Simulation summary

Within r²SCAN, La migration by the interstitial mechanism in CdTe in F-43m (zinc-blende, charge +3) is found to have a migration energy (Em) for three-dimensional transport of 0.58 eV.